Computed values

formula  symmetry  case  theory  remark  result
germanium  Fd-3m, cubic  interstitial helium at an intrinsic stacking fault on the (111) plane, q = 0, with respect to the lowest-energy site in the bulk  r2SCAN (VASP)  not checked against measurements  E_seg (1.7 Å from the fault midplane, coordinated by 6 Ge) -0.278 eV; E_seg (4.5 Å from the fault midplane, coordinated by 4 Ge) 0.007 eV; E_seg (11.1 Å from the fault midplane, coordinated by 4 Ge) 0.001 eV
carborundum  P63mc, hexagonal  Al_C at a single Shockley stacking fault (1SSF) of type (3,1) on (0001), 4H structure, Zhdanov symbol written toward the silicon face, -1 charge state, energy zero at its cubic site in the bulk on the lower-energy side of the polar stacking fault  PBEsol on rescaled r2SCAN geometries (VASP)  not checked against measurements; uncertain by about 0.005 eV from the potential step across the fault  E_seg (cubic stacking, 0.9 Å from the fault midplane toward the cation face) -0.087 eV; site energy at 1.6 Å from the fault center toward the anion face (cubic stacking) 0.010 eV